{"formula": "Sr2InRhO6", "sg": "Fm-3m", "xc": "r2SCAN", "magnetic moment on the rhodium atom [Bohr magnetons]": 0.92, "magnetic moment on the oxygen atom [Bohr magnetons]": 0.13}
{"formula": "Cs3CeBi2S6", "sg": "C2/m", "xc": "r2SCAN+rVV10", "mean atoms-in-molecules (AIM) charge on Cs [e]": 0.79, "mean atoms-in-molecules (AIM) charge on Ce [e]": 1.88, "mean atoms-in-molecules (AIM) charge on Bi [e]": 1.38, "mean atoms-in-molecules (AIM) charge on S [e]": -1.17}
{"formula": "NiIrCuGa", "sg": "Pmmm", "xc": "r2SCAN", "absorption cross section per particle volume (C_abs/V) for a small sphere immersed in water, 400 to 700 nm [μm²/μm³]": 17, "absorption cross section per particle volume (C_abs/V) for a small sphere immersed in water, 700 to 1350 nm [μm²/μm³]": 5.2}
{"formula": "La8AsP3Se4", "sg": "R-3m", "xc": "r2SCAN+rVV10", "D(E_F) [per eV per atom]": 0.41}